According to r²SCAN, Nb2VWAl2 [C2/m] has a density of states within about 0.4 eV of the Fermi level of 0.712 states/eV per atom, a highest zone-centre vibration of the computed cell of 518.0 cm⁻¹ and an energy of mixing from NbVAl and NbWAl in the Imma structure of -15.53 meV/atom. According to rVV10, AsF6NS2 [C2/m] (1 GPa) has a volume of 15 Å³/atom. According to r²SCAN, Al2GaInN4 [P-42m] (remark: without LO-TO splitting) has a highest zone-center phonon frequency of 691 cm-1. According to GGA-PBEsol, TiNbCo6 [P4/mmm] has an elastic constant C13 of 178.8 GPa, an elastic constant C33 of 274.1 GPa, an elastic constant C44 of 133.6 GPa, a largest spin moment on one atom of 1.256 μB, a Poisson's ratio (Hill average) of 0.309 and a longitudinal speed of sound in a polycrystal of 6.223 km/s. According to r²SCAN+rVV10, GeTe [P3m1] has a lattice constant a of 3.942 Å, a lattice constant c of 4.589 Å, a density of 5.383 g/cm³, a mean distance to the nearest neighbour of 2.748 Å and a mean distance from Ge to its 3 nearest neighbours of 2.748 Å. Measurements on GeTe (R3m) find a density of 6.14 g/cm³. At the GGA-PBEsol level, BaO6SrTa2 [P4/mmm] (remark: without LO-TO splitting) shows a highest zone-center phonon frequency of 667 cm-1. At the BEEF-vdW level, FrHPd [Cmcm] shows a mean electron effective mass of 0.54 m_e. According to r²SCAN+D3(BJ)-ATM, Al6As3GaP4 [R3m] has a hole mass (harmonic mean over directions) of 0.322 m_e.